{"formula": "CsBaBr3", "sg": "R3c", "xc": "r²SCAN+rVV10", "calculated density [g/cm³]": 3.73, "formation energy with respect to competing phases [meV per atom]": 85, "cohesive energy [eV/atom]": 3.77, "measured": "CsBaBr3 (phase not stated): density = 3.8 g/cm³ (single crystal, Eu-doped)"}